Hg$_2$Cd$_2$Se$_3$Te (No. 6), -1.5% biaxial strain parallel to (100)
functional: Stillinger-Weber (force field)
remark: without LO-TO splitting
ω$_{max}$(Γ): 243 cm⁻¹

Ga$_4$NSb$_3$ (No. 25)
functional: HSE06 hybrid DFT
remark: without LO-TO splitting
ω$_{max}$(Γ): 553 cm⁻¹